Simulation summary

crystal & functional & remark & migration barrier of the pair of substitutional Mg and a vacancy on Al sites (along [-111]) [eV] & migration barrier of the pair of substitutional Mg and a vacancy on Al sites (along [1-45]) [eV] \\
\hline
grain boundary diffusion of Mg along the Σ7 (321)[1̄11] symmetric tilt boundary in fcc Al & RPBE & the same calculation in r2SCAN missed its lab check & 0.87 & 0.87 \\